Calculated properties

With HSE06 ΔSCF on r2SCAN+rVV10 geometries, we obtain for an O atom (bonded to 2 Si and Ge of the surface) of reacted O2 (split into O (on Si) and O (on Ge and Si)) on bare Si0.5Ge0.5(100), with buckled dimers (p(2×2)) (coverage 0.82 per nm²) (remark: one random arrangement of the alloy; other products may be lower) a core-level O 1s binding energy (from the vacuum level of the adsorbate-free surface, calibrated to one measured line) of 536.48 eV.
Calculations on an O atom (bonded to 2 In, 1 Ga and 1 Zn at 2.04 to 2.24 Å) in amorphous In-Ga-Zn oxide (In:Ga:Zn = 1:3:6) (defect-free, quenched sample 6) with r²SCAN (remark: such values missed their lab check; a learned potential made the glass) yield a quadrupole coupling C_Q of ¹⁷O of 2.53 MHz and a field-gradient asymmetry η of 0.28.
Calculations on an Al atom (in C4H10AlO; bonded to O and C, and to 3 O of the surface) of the adsorbed product of the step O-H* + AlMe2(OiPr) → O-AlMe(OiPr)* + CH4 on (010) β-Ga2O3 hydroxylated to 5.8 bridging and 5.8 terminal OH/nm² (surface coverage 0.73 nm⁻²) with HSE06 ΔSCF on r2SCAN+rVV10 geometries (remark: its lab check passed, but had no case like this; its calibration, in a metal, may not carry over; the product may have lower forms) yield a core-level Al 2p3/2 binding energy (from the vacuum level of the adsorbate-free surface, calibrated to one measured line) of 78.92 eV.
Calculations on Cd replacing Si in β-silicon nitride (charge 0, spin 1, about Cs symmetry, nucleus: Cd with 4 N at 2.03 to 2.13 Å, part of the defect, 2.1 Å from the atom with the most spin) with PBEsol on HSE06 geometries (remark: the isotropic part lacks core polarization) yield an isotropic ¹¹¹Cd hyperfine coupling a of 78.1 MHz and an axial ¹¹¹Cd hyperfine coupling b (A∥ = a + 2b) of -4.31 MHz.
Calculations on an unsupported w-AlN(0001) film (P6_3mc, 6 cation layers) (2×2 cell, with 1 × (F⁻ added on the positive face and H⁺ added on the negative face) per 33 Å² cell, faces named by its polarization as cut) with r2SCAN on r2SCAN+rVV10 geometries (remark: not checked against measurements; the film left that phase as it relaxed, and what it became depends on the search; sensitive to the arrangement of H) yield a vacuum level at the polarization's positive face minus that at its negative face of 3.85 eV.
Calculations on amorphous indium zinc oxide (In:Zn = 2:1 in atomic ratio) with interstitial oxygen (mean over 3 sites with 4 In around the defect's anion) with HSE06 (remark: a learned potential made the glass; not checked against measurements; it may sooner change its charge at most sites; a lower hop is often missed) yield a lowest single-hop barrier (charge -2, the spare oxide ion moves on) of 1.18 eV.
With HSE06, we obtain for the complex formed by an O self-interstitial and a H interstitial defect in bixbyite yttria (charge 0, spin 1/2, about C1 symmetry, nucleus: Y with 7 O at 2.25 to 2.36 Å, 2.25 Å from the atom with the most spin) (remark: this charge is never the stable one) a net spin on the atom (in its Voronoi cell) of -0.008 electrons, a net s spin on the atom (in its PAW sphere) of -0.002 electrons, a net p spin on the atom (in its PAW sphere) of -0.004 electrons, a net d spin on the atom (in its PAW sphere) of -0.009 electrons and a net f spin on the atom (in its PAW sphere) of 0.001 electrons.
Calculations on the recoil ejection of Al(OH) from the surface of hydroxylated α-Al2O3(0001), with 5.1 terminal OH and 5.1 bridging OH per nm² (recoil: 14.98 eV to whole Al(OH), direction: outward normal, Al-O bonds to surface: 3, depth of group's Al below highest atom: 2.31 Å, cell: 1.37 nm², temperature: 0 K, one trajectory) with r2SCAN molecular dynamics yield a force pulling the Al(OH) back (at 108.79 fs) of 0.09 eV/Å.